formula, case, method, remark, "lg of the substrate-to-substrate uptake rate ratio, Ru(0001) divided by SiO2, T = 250 °C", "lg of the substrate-to-substrate uptake rate ratio, Ru(0001) divided by SiO2, T = 350 °C"
clean ruthenium (0001) versus OH-terminated amorphous SiO2 (4.1 OH/nm²), "initial uptake of dicobalt hexacarbonyl tert-butylacetylene with no inhibitor, precursor pressure of 10 Pa", transition-state theory on r2SCAN+rVV10 (no better than guessing on published processes), "this method missed its lab check on sticking probabilities; first steps on ideal surfaces, not a film's selectivity; one patch of a glass that a learned potential made; the slab has a lower form; this approach missed its lab check on selectivity; uptake on Ru(0001) may be too high; uptake on SiO2 is rough", 11.8, 10.6